First-principles data

1. amorphous InGaZnO4 (cooled at 3 K/ps), O atom (bonded to 1 In, 1 Ga and 1 Zn; 3.51 Å from the defect) at an O vacancy (charge 0; the missing O was bonded to 1 In, 1 Ga and 1 Zn; nearest metals Zn at 1.5 Å, In at 1.6 Å, Ga at 2.6 Å, Ga at 3.3 Å and In at 3.7 Å): r2SCAN meta-GGA (remark: such values missed their lab check; a learned potential made the glass; the sign means little, as η is near 1) NQCC C_Q for ¹⁷O 3.58 MHz, electric field gradient asymmetry parameter 0.95
2. amorphous InGaO_x (In/Ga = 1/1), O atom (bonded to 1 In and 2 Ga; 2.30 Å from the defect) at an O vacancy holding one H (charge -1; as H on metal; the missing O was bonded to 2 In and 2 Ga; nearest metals Ga at 1.9 Å, In at 2.1 Å, In at 2.2 Å, Ga at 2.3 Å and Ga at 3.6 Å): HSE06 on r²SCAN geometries (remark: such values missed their lab check; a learned potential made the glass; metals trap two of the electrons, and in HSE06 such forms are almost never as stable as charge +1) NQCC C_Q for ¹⁷O 5.29 MHz
3. amorphous In-Ga-Zn oxide (In:Ga:Zn = 3:1:1), O atom (bonded to 2 In and 1 Ga; 2.96 Å from the defect) at an O vacancy (charge 0; the missing O was bonded to 3 In and 1 Zn; nearest metals In at 2.0 Å, In at 2.1 Å, Zn at 2.5 Å, In at 2.7 Å and Zn at 2.9 Å): r2SCAN meta-GGA (remark: such values missed their lab check; a learned potential made the glass; it may ionize in a larger cell; the sign means little, as η is near 1) NQCC C_Q for ¹⁷O -3.76 MHz, electric field gradient asymmetry parameter 0.99
4. amorphous In-Ga-Zn oxide (In:Ga:Zn = 4:1:1), O atom (bonded to 4 In at 2.05 to 2.51 Å), defect-free, quenched sample 7: LAK on r²SCAN geometries (remark: such values missed their lab check; a learned potential made the glass) NQCC C_Q for ¹⁷O 2.42 MHz
5. amorphous Ga-Zn oxide (Ga:Zn = 1:1), O atom (bonded to 1 Ga and 2 Zn; 3.07 Å from the defect) at an O vacancy (charge 0; the missing O was bonded to 1 Ga and 2 Zn; nearest metals Ga at 1.5 Å, Zn at 1.6 Å, Zn at 1.8 Å, Zn at 2.9 Å and Zn at 3.8 Å): LAK on r²SCAN geometries (remark: such values missed their lab check; a learned potential made the glass) NQCC C_Q for ¹⁷O 4.50 MHz
6. amorphous In-Ga-Zn oxide (In:Ga:Zn = 1:4:1), O atom (bonded to 3 Ga; 3.78 Å from the defect) at an O vacancy holding two H (charge 0; as two H on metals; the missing O was bonded to 3 Ga and 1 Zn; nearest metals Ga at 1.7 Å, Ga at 2.0 Å, Ga at 2.4 Å, Zn at 2.7 Å and Ga at 3.5 Å): LAK on r²SCAN geometries (remark: such values missed their lab check; a learned potential made the glass) NQCC C_Q for ¹⁷O 5.77 MHz
7. amorphous In-Ga oxide (In:Ga = 2:1), O atom (bonded to 3 In; 2.78 Å from the defect) at an O vacancy holding two H (charge +2; as one H on metal and a hydroxyl; the missing O was bonded to 2 In and 1 Ga; nearest metals Ga at 1.9 Å, In at 2.2 Å, In at 2.2 Å, In at 3.4 Å and In at 3.7 Å): r2SCAN meta-GGA (remark: such values missed their lab check; a learned potential made the glass) NQCC C_Q for ¹⁷O 3.62 MHz, electric field gradient asymmetry parameter 0.88
8. amorphous In-Ga-Zn-O (In:Ga:Zn = 1:1:2), O atom (bonded to 1 Ga and 3 Zn; 2.94 Å from the defect) at an O vacancy (charge 0; the missing O was bonded to 1 In, 1 Ga and 2 Zn; nearest metals Zn at 1.8 Å, In at 1.9 Å, Zn at 1.9 Å, Ga at 2.5 Å and Zn at 3.4 Å): r2SCAN meta-GGA (remark: such values missed their lab check; a learned potential made the glass; the sign means little, as η is near 1) NQCC C_Q for ¹⁷O 2.98 MHz, electric field gradient asymmetry parameter 0.97
9. amorphous In-Ga oxide (In:Ga = 3:1), O atom (bonded to 4 In at 2.18 to 2.35 Å), defect-free, quenched sample 6: LAK on r²SCAN geometries (remark: such values missed their lab check; a learned potential made the glass; the sign means little, as η is near 1) NQCC C_Q for ¹⁷O 2.29 MHz
10. amorphous In-Ga-Zn oxide (In:Ga:Zn = 2:3:1), O atom (neighbours Ga at 1.90 Å (which has 3 O), In at 2.15 Å (6 O), In at 2.20 Å (5 O); 3.25 Å from the defect) at an O vacancy (charge 0; the missing O was bonded to 2 Ga and 1 Zn; nearest metals Ga at 1.6 Å, Ga at 1.7 Å, Zn at 2.7 Å, Ga at 3.4 Å and Zn at 3.5 Å): r2SCAN meta-GGA (remark: such values missed their lab check; a learned potential made the glass) NQCC C_Q for ¹⁷O 4.90 MHz, electric field gradient asymmetry parameter 0.41
11. amorphous In-Ga-Zn-O (In:Ga:Zn = 5:1:6), O atom (bonded to 2 In, 1 Ga and 1 Zn; 2.67 Å from the defect) at an O vacancy holding one H (charge -1; as H on metal; the missing O was bonded to 2 In and 1 Ga; nearest metals Ga at 1.6 Å, In at 1.7 Å, In at 2.4 Å, Zn at 3.3 Å and Zn at 3.7 Å): LAK on r²SCAN geometries (remark: such values missed their lab check; a learned potential made the glass; it may ionize in a larger cell; metals trap two of the electrons, and in HSE06 such forms are almost never as stable as charge +1) NQCC C_Q for ¹⁷O 2.91 MHz
12. amorphous-phase In₂O₃, O atom (bonded to 4 In; to 3 In without the defect; 2.81 Å from the defect) at two interstitial H from a split H2 (charge 0; as one H on metal and a hydroxyl; the metals nearest to either H are In at 1.7 Å, In at 2.7 Å, In at 2.8 Å, In at 2.9 Å and In at 3.2 Å): r2SCAN meta-GGA (remark: such values missed their lab check; a learned potential made the glass; includes a lasting rearrangement of the glass; the sign means little, as η is near 1) NQCC C_Q for ¹⁷O 2.95 MHz, electric field gradient asymmetry parameter 0.92